rVV10 predicts that hexagonal PbBr₂ (P6₃mc) has a lattice constant a of 4.461 Å, a lattice constant c of 12.36 Å, a density of 5.721 g/cm³, a mean distance to the nearest neighbour of 3.083 Å and a mean spacing of the layers of 6.181 Å. Experiment gives PbBr2 (Pnma) a density of 6.667 g/cm³.